| crystal | symmetry | case | functional | remark | result |
|---|---|---|---|---|---|
| Ga2SSe2 | No. 109 | absolute temperature 300 K | r²SCAN+rVV10 | - | phonon thermal conductivity 2.7 W/(m K); isotopically pure lattice thermal conductivity 2.7 W/(m K); lattice thermal conductivity at a grain size of 100 nm 1.7 W/(m K); phononic thermal diffusivity 1.9 mm²/s; isochoric heat capacity Cv 1.42 MJ/(m³ K); anharmonic linewidth/frequency (heat-capacity-weighted, %) 2.1 |
| tavorite FLiNiO4S | - | - | r²SCAN+U | - | energy above the convex hull 1 meV/atom; density 3.47 g/cm^3 |
| olivine Mg2O4Si | - | - | r²SCAN | - | dimensionless Fröhlich hole–LO-phonon coupling strength 4.4; Fröhlich α for electrons 1.9 |
| N2SnSr | No. 122 | - | r²SCAN | - | powder d_eff 8.20 pm/V; max. d_SHG (all polarizations parallel) 11.2 pm/V; Miller δ 0.072 pm/V |
| gallosilicate bromide sodalite (BrGa3Na4O12Si3) | - | absolute temperature 300 K | r²SCAN | - | median mean free path (MFP) of heat-conducting phonons 80 nm; median speed of heat-carrying phonons 2.5 km s⁻¹; median lifetime of heat-carrying phonons 19 ps |
| Ba2CaSrTe4 | No. 10 | p-type conduction | r²SCAN + spin-orbit coupling | - | thermoelectric power at 300 K and a carrier density of 1e+18 cm⁻³ 458 μV K⁻¹; thermoelectric power at 300 K and a carrier density of 1e+19 cm⁻³ 268 μV K⁻¹; thermoelectric power at 300 K and a carrier density of 1e+20 cm⁻³ 109 μV K⁻¹; thermoelectric power at 300 K and a carrier density of 1e+21 cm⁻³ 32 μV K⁻¹ |
| Cs2GeLi2O4 | No. 2 | conduction electrons | r²SCAN + spin-orbit coupling | - | thermoelectric power at 900 K and a carrier density of 1e+18 cm⁻³ -529 μV K⁻¹; thermoelectric power at 900 K and a carrier density of 1e+19 cm⁻³ -332 μV K⁻¹; thermoelectric power at 900 K and a carrier density of 1e+20 cm⁻³ -152 μV K⁻¹ |
| 3R-CuO2Y | - | - | r²SCAN | - | constant-volume temperature coefficient of the bandgap at 300 K -0.60 meV/K; explicit (electron-phonon) part of the zero-point shift of Eg -295 meV; vibrational correction to the static bandgap at 300 K without lattice expansion -414 meV |
| Cu2BeSnS4 | I-42m | - | r²SCAN | - | average electronic dielectric constant 8.93 |
| Ba2SSe3 | No. 1 | conduction electrons | r²SCAN + spin-orbit coupling | The undoped crystal's own electrons and holes change the coefficient by 10 μV/K or more up to 10¹⁸ per cm³ at 900 K, and the second set's often at heavier doping and lower temperature too. Those values hang on the gap, and on giving electrons and holes the same relaxation time. r2SCAN usually makes a gap too narrow. HSE06 gives these bands a gap of 1.67 eV | thermoelectric power at 600 K and a carrier density of 1e+18 cm⁻³ -663 μV K⁻¹; thermoelectric power at 600 K and a carrier density of 1e+19 cm⁻³ -464 μV K⁻¹; thermoelectric power at 600 K and a carrier density of 1e+20 cm⁻³ -266 μV K⁻¹; thermoelectric power at 600 K and a carrier density of 1e+21 cm⁻³ -75 μV K⁻¹ |
| gillespite-type BaCrO10Si4 | - | - | r²SCAN+U and HSE06 | - | static εr 6 |
| Ga2Se5 | I4/m | electrons | HSE06 + spin-orbit coupling | - | thermoelectric power at 900 K and a carrier density of 1e+18 cm⁻³ -695 μV K⁻¹; thermoelectric power at 900 K and a carrier density of 1e+19 cm⁻³ -497 μV K⁻¹; thermoelectric power at 900 K and a carrier density of 1e+20 cm⁻³ -304 μV K⁻¹; thermoelectric power at 900 K and a carrier density of 1e+21 cm⁻³ -132 μV K⁻¹ |